DFT results

1. CaInVF6 (space group P312), +1% uniaxial strain along [0001]: HSE06 calculated band gap 3.43 eV
2. B7NP3As3 (space group R3m): PBEsol cell volume per atom 11.7 A^3/atom
3. GaIn5P4Sb2 (space group Pm): r2SCAN cell volume per atom 27.7 A^3/atom
4. Co17La2 (space group R-3m): PET-OMat-S (machine-learned potential) formation energy per atom -0.04 eV/atom